DFT results

MgZnO2 (space group Pmn21), (100) surface, 8.2 Å film by DFT-PBEsol → ionization potential 5.7 eV
(110) InSn surface (space group P4/mmm, #123), 7.0 Å slab by DFT-r2SCAN → surface energy 0.4 J/m²
W2Ge3 (space group I4/mmm), neutral W vacancy, 25-atom cell by DFT-PBEsol → density of states within about 0.4 eV of the Fermi level 0.552 states/eV per atom
(100) tetragonal rutile vanadium dioxide surface, 4.6 Å slab by DFT-PBEsol (remark: doubtful: it includes the strain energy of another functional's geometry) → surface energy 0.9 J/m²
β-Sn (space group I41/amd), (100) surface, 8.7 Å film by DFT (LDA) → work function 4.5 eV [expt.: work function 4.4 eV ((100) face)]
(10-10) TiNbRu4Al2 surface (space group R-3m, #166), 6.3 Å slab by DFT-r2SCAN → work function 4.2 eV
titanium disilicide (TiSi2) (space group C2/c, #15) by DFT-PBEsol → lattice constant a 3.514 Å, lattice constant b 13.34 Å, lattice constant c 3.558 Å
(110) Nowotny–Juza LiCdAs surface, 11.2 Å slab by DFT-PBE → surface energy 0.5 J/m²
MnBiSbTe4 (space group R3m, #160) by PET-OMat-S+D3(BJ) (machine-learned potential) → elastic constant C44 22.52 GPa
(10-10) HfTi2N3 surface (space group P-3m1, #164), 10.6 Å slab by DFT-PBEsol → surface energy 2.9 J/m²
schafarzikite-type zinc antimonite, neutral lithium interstitial, 28-atom supercell, referenced to the pure elements by r2SCAN+D4 (remark: doubtful: it includes the strain energy of another functional's geometry) → defect formation energy 0.2 eV
zinc-blende GaN (space group F-43m), Si substituting for N, 1 in 16 by PBE+D3(BJ) (remark: doubtful: it includes the strain energy of another functional's geometry) → substitution energy 5.5 eV
thallium monoselenide (TlSe) (space group P63/mmc, #194), (10-10) slab, 17.9 Å slab by DFT-PBE → density of states within about 0.2 eV of the Fermi level 0.484 states/eV per atom
Li5NCl2 (space group R-3m, #166) by DFT-r2SCAN → volume 14 Å³ per atom
MgHgZnTe3 (space group P3m1, #156), neutral mercury on the zinc site, calculated in a cell of 24 atoms by HSE06@PBE → calculated widest gap near the Fermi level 1.097 eV, calculated gap between filled and empty levels 1.097 eV
PdAu (space group R-3m, #166), neutral palladium on the gold site, biaxial ε_∥ = -0.5% in (0001) ({111} in cubic indices), 32 atoms/cell, Pd-rich chemical potentials by PET-OMat-S (machine-learned potential) → defect formation energy -0.2 eV